- F-terminated Si(100)-(2×1), one F per dimer atom, etch step (*Si)SiF3 + Br(g) → *Si• + SiBrF3(g) (Br• breaking the last Si-Si back bond; once the site has reacted with 2 F2), 1.18 nm² supercell: transition-state theory on HSE06-D3(BJ)//r2SCAN+rVV10 (remark: this method missed its lab check on barriers; a barrierless path may exist; its electronic state is in doubt; semilocal DFT tends to lower or remove radicals' barriers; without the halogen atom's spin-orbit coupling) log10 of the rate of crossing the barrier in s⁻¹ (from the gas at 1 Torr, per free site, 25 °C) -2.9, log10 of the rate of crossing the barrier in s⁻¹ (from the gas at 1 Torr, per free site, 250 °C) 0.0, log10 of the rate of crossing the barrier in s⁻¹ (from the gas at 1 Torr, per free site, 600 °C) 1.7
- beta-Si3N4, C–H complex (C_N–H_i), 3-fold Si-coordinated N site, mean distance 1.74 Å, total magnetic moment 1 μB for q = -1 and 0 μB for q = -2, metastable configuration for q = -1: DD-r2SCAN (remark: one charge is never the lowest (negative U); the pair isn't bound at some charges) transition level above valence band (-1/-2) 3.84 eV, transition level below conduction band (-1/-2) 3.11 eV
- ZnO, Na–vacancy complex (Na_Zn–Va_O), charge 0, spin 1/2, about Cs symmetry, nucleus: O with 4 Zn at 1.93 to 2.01 Å, 3.24 Å from the atom with the most spin, mean of 2 alike: HSE06 hybrid DFT (remark: this charge is never the stable one) principal ¹⁷O hyperfine value (smallest in size) -18.5 MHz, principal ¹⁷O hyperfine value (middle in size) -18.5 MHz, principal ¹⁷O hyperfine value (largest in size) -32.3 MHz, core-polarization part of the isotropic ¹⁷O hyperfine coupling 3.43 MHz
- Al-terminated NiAl(100) with an adlayer of OH, supercell area of 1.0 nm²: r2SCAN+rVV10//rev-vdW-DF2 (remark: not checked against measurements; the surface itself rearranges; at best metastable in rev-vdW-DF2) mean formation energy per adsorbate (18.1 per nm², against H2O(g) and H2(g)) -1.33 eV
- amorphous In-Zn oxide (In:Zn = 2:1), H atom (of a hydroxyl; nearest O at 0.969 and 2.12 Å; its O has Zn at 1.98 Å (which has 4 O), In at 2.23 Å (6 O), In at 2.27 Å (6 O)) at an O vacancy holding two H (charge +2; as one H on metal and a hydroxyl; the missing O was bonded to 3 In and 1 Zn; nearest metals In at 2.1 Å, In at 2.1 Å, In at 2.6 Å, Zn at 2.9 Å and In at 3.2 Å): r2SCAN meta-GGA (remark: such values missed their lab check, which had only other elements; a learned potential made the glass) quadrupole coupling C_Q of ²H 0.290 MHz, field-gradient asymmetry η 0.04
- Si(CH3)3(OC(CH3)(CHC(CH3)(O)))* → acac* + Si(CH3)3* on Co(0001), acac: acetylacetonate: RPBE//rev-vdW-DF2 (remark: the reactant is unbound in this method, so this means little) activation barrier from the adsorbed reactant 1.34 eV
- otherwise H-covered Ge(111), reaction Cl* + H* → HCl(g) (recombinative desorption) at two neighbouring top atoms (Ge-Cl and Sn-H), 1.25 nm² cell: r2SCAN+rVV10 (remark: not checked against measurements; its electronic state is in doubt) reaction energy (to the adsorbed products, before desorption) 1.78 eV, desorption energy of the gaseous product 0.19 eV
- interstitial H near the a-Y2O3/a-SiO2 interface, interface 2, 5.6 Å into a-Y2O3, charge +1: bonded to 1 O + 1 Y, charge -2: bonded to 4 Y: HSE06 hybrid DFT (remark: one site in one model; the H stays a proton, with its electrons on the stack's own atoms) net spin moment (charge state 0) 1 μB, length of the H atom's shortest bond, to O (charge state 0) 0.989 Å, intrinsic atomic orbital (IAO) charge of the H atom (charge state 0) 0.28 e, largest Hirshfeld spin of one atom, on Y (charge state 0) 0.21 μB
- monoclinic ZrO2 (space group P2_1/c), Mo on the Zr site, charge -1, spin 3/2, about C1 symmetry, nucleus: Mo with 6 O at 2.03 to 2.25 Å, part of the defect and with the most spin: DD-PBE0 on HSE06 geometries (remark: transition-metal guests' couplings missed their lab check; the orbital term is left out, and may be large) isotropic ⁹⁵Mo hyperfine coupling a 91.8 MHz, axial ⁹⁵Mo hyperfine coupling b (A∥ = a + 2b) -2.10 MHz
- •N≡Ga3 dangling bond with an added F, near the interface of Si3N4 on polar-face Al0.25Ga0.75N, d = 1.0 Å into Al0.25Ga0.75N, interface 2: N-polar Al0.25Ga0.75N(000-1)/Si3N4: HSE06 hybrid DFT (remark: one site in one model; a lower structure may be missing; the passivant doesn't stay bonded at the defect; the defect moves or rebonds away from this site; a nearby site is lower; a lower state of another sort isn't counted; its depth differs with its charge; this method missed its lab check) transition level above valence band of Al0.25Ga0.75N (0/-1) 1.23 eV
- HfO2 (space group Pca21), Zr on Hf's site next to a vacancy of O, charge +1, spin 1/2, on the O site with 3 Hf at a mean 2.10 Å, about C1 symmetry, nucleus: Hf with 7 O at 2.04 to 2.26 Å, 6.43 Å from the atom with the most spin: PBEsol on HSE06 geometries (remark: the electron may be partly the host's own) net spin on the atom (in its Voronoi cell) 0.006 electrons
- the aqueous cleavage of the Al-As bond of AlCl2(H2O)-AsH2 (a cluster model of AlAs) by OH⁻, 3 further explicit waters, etchant at 1 mol/L, hydrolysis: ωB97M-V/SMD//B3LYP-D4 (remark: this method missed its lab check; includes the metal's uptake of water; the metal may hold too few waters) Gibbs energy of the reactant complex relative to the separated reactants (25 °C) -76.5 kJ/mol, Gibbs energy of the first transition state relative to the separated reactants (Al-As breaks, 25 °C) -40.4 kJ/mol, Gibbs energy of the intermediate relative to the separated reactants (with the bond broken and no new group other than water on the metal, 25 °C) -64.3 kJ/mol, Gibbs energy of the product complex relative to the separated reactants (25 °C) -152.1 kJ/mol
- amorphous In-Zn oxide (In:Zn = 1:3), hydroxyl's O at interstitial H (charge +1): LAK ΔSCF on r2SCAN geometries (remark: a learned potential made the glass; some sites include a lasting rearrangement of the glass) scatter (1σ) of the core-level O 1s binding-energy shift (over 31 sites) 0.44 eV
- isolated slab with 8 metal-atom layers built from bulk ferroelectric Pca21 Hf0.5Zr0.5O2 in the (101) orientation, 1 × (H⁺ attached to the negative side, F⁻ to the positive side) per 37 Å² cell, Hf and Zr occupying alternate planes, polar along c: LDA on r2SCAN+rVV10 geometries (remark: not checked against measurements; the bare film is only metastable) energy change from the bare film (per pair of charges put on the faces, taking up HF, negative if favorable) -3.579 eV
- the reaction NH3* → NH2* + H* on Mo(321) precovered with 3.0 (CH3)3CN per nm², 1.67 nm² cell: optB88-vdW//rev-vdW-DF2 (remark: the same calculation in rev-vdW-DF2 missed its lab check on clean surfaces' barriers; the layer has a lower arrangement that the search missed; counts from the reactant's rearranged layer; the top may be too high, as its layer is in a higher form than the reactant's; the search may have missed a lower arrangement of the layer) reverse activation barrier from the separately adsorbed products 2.18 eV
- Ru (space group P6_3/mmc), ordered alloy formed by replacing 1 out of every 16 Ru atoms with Si, neutral Ru15Si supercell, space group P-6m2, uniaxial tension along [0001], all other stress components relaxed: RPBE (remark: not checked against measurements; earlier instabilities weren't tested; the pure host has one before its peak) ideal tensile strength (first peak of the true stress) 32.4 GPa, engineering tensile strain at the peak stress 11.3 %, change in the ideal tensile strength from the pure host's -18.6 %